DFT results

We ran r²SCAN+rVV10 on the band of the antisymmetric C-H stretch of CH3 bonded to O (6 modes per cell) at the reacting site before the step O-H* + O-Hf(OMe)3* → (O)2Hf(OMe)2* + MeOH (earlier: Hf(OMe)4 monomer binds at O-H and loses OMe as MeOH) on amorphous SiO2 surface carrying 4.1 × 10¹⁴ OH/cm² (in-plane cell area of 1.5 nm²) (remark: one small patch, and a learned potential made the glass) and found that its mean length of the stretching bonds is 1.095 Å and its Cartesian force constant between the bond's two atoms (along the bond) is 29.0 eV/Å².